Simulation summary

Within SevenNet-l3i5 (machine-learned potential), Be incorporated on the Ag sublattice in L12 AgPt3 (space group #221) (sublattice concentration 1/8) is found to have a substitution energy E_sub of -1.31 eV.
I substituting for S (site 5 of 10) in Ta2NbMo2S10 (space group P1) (1 in 20) was studied in rev-vdW-DF2 (remark: doubtful: it includes the strain energy of another functional's geometry), where its substitution energy E_sub equals 0.57 eV.
Within DFT-PBEsol, Si substituting for Sb (next to 4 Ga) in Ga3AlPSb3 (space group Amm2) (1 in 12) is found to have a substitution energy E_sub of 0.54 eV.
Within optPBE-vdW, C substituting for O in Ti3Cu3O (space group Fd-3m) (1 in 4) (remark: doubtful: it includes the strain energy of another functional's geometry) is found to have a substitution energy E_sub of 3.44 eV.
Ga incorporated on the Cd sublattice in chalcopyrite As2CdSn (space group #122) (sublattice concentration 1/8) was studied in r2SCAN+SOC (remark: doubtful), where its substitution energy E_sub equals 0.17 eV.
Within BEEF-vdW, Ca substituting for Sc in ScAlO3 perovskite (space group Pnma) (1 in 8) (remark: doubtful: it includes the strain energy of another functional's geometry) is found to have a substitution energy E_sub of 3.74 eV.
Within DFT-r2SCAN, Cd incorporated on the In sublattice (site 2 of 2) in ordered In0.75Al0.25Sb (space group #121) (sublattice concentration 1/12) is found to have a substitution energy E_sub of 0.66 eV.
Cu incorporated on the Zn sublattice (site 6 of 8) in ordered ZnS0.375Te0.625 (space group #6) (sublattice concentration 1/16) was studied in DFT-r2SCAN, where its substitution energy E_sub equals 1.15 eV.